Computed values

r2SCAN gives BaAgZnF7 [P21/c] an elastic constant (C44) of 25.5 GPa, an elastic constant (C55) of 25.4 GPa, an elastic constant (C66) of 29.6 GPa, an elastic constant (C15) of 2.9 GPa, an elastic constant (C25) of -5.6 GPa and an elastic constant (C35) of 5.5 GPa.

r2SCAN gives MoPdPt [Pmmn] a volume of 15.0 Å³/atom.

r2SCAN predicts that tetragonal Zr-Ti-Cu compound ZrTiCu₄ [P4/mmm, no. 123] has a colour CIELAB (L*) of 77, a colour CIELAB (a*) of -1, a colour CIELAB (b*) of 4 and a colour CIELAB (C*) of 4.

r2SCAN predicts that Ti4Nb2Mn [C2/m] has a calculated band gap of 0.00 eV.